First-principles data

Crystal & System & Functional & Remark & Result \\
\hline
α-cristobalite SiO2(101) surface with 4.9 single silanol groups per nm² & surface O atom (bonded to Si, and to Si of the adsorbate; 0.3 Å below the adsorbate-free surface's top heavy atom) beside the adsorbed product of the step O-SiMe3* + SiH2Cl2 → O-SiH2Cl* + SiMe3Cl (earlier: SiMe3(NMe2) binds at O-H and loses NMe2 as HNMe2), coverage 0.61 per nm² & HSE06 ΔSCF on r²SCAN+rVV10 geometries & its lab check passed, but had no case like this; the product may have lower forms & oxygen 1s ionisation energy referred to the adsorbate-free surface's vacuum level after calibration against a single measured line 538.17 eV; E_B(O 1s) − E_B(substrate O 1s) 0.21 eV \\
bare monoclinic HfO2(001) & surface O atom (bonded to 2 Hf, and to Mo of the adsorbate; level with the adsorbate-free surface's top heavy atom) beside intact adsorbed MoO2Cl2, coverage 0.95 per nm² & HSE06 ΔSCF on r²SCAN+rVV10 geometries & its lab check passed, but had no case like this; the surface is metastable, as it has a lower form; partly dissociated, with a bond stretched by over 18%; at best metastable, as a reacted form is lower; a bond of the surface opens & oxygen 1s ionisation energy referred to the adsorbate-free surface's vacuum level after calibration against a single measured line 535.40 eV; E_B(O 1s) − E_B(substrate O 1s) -0.65 eV \\
amorphous Al2O3 surface at a coverage of 7.2 OH per nm² & surface O atom (bonded to H and Al, and to Si of the adsorbate; donating an H bond to I; 0.3 Å below the adsorbate-free surface's top heavy atom) beside reacted SiI4 (split into I3Si (on O) and I (with no bond to the surface)), coverage 0.90 per nm² & r²SCAN ΔSCF on r²SCAN+rVV10 geometries & its lab check passed, but had no case like this; one small patch, and a learned potential made the glass; the surface is metastable, as it has a lower form; other products may be lower & oxygen 1s ionisation energy referred to the adsorbate-free surface's vacuum level after calibration against a single measured line 538.05 eV; E_B(O 1s) − E_B(substrate O 1s) 2.02 eV; O 1s BE shift from the substrate line (initial-state part only) 2.14 eV; final-state term of ΔE_B(O 1s) relative to the substrate peak -0.12 eV \\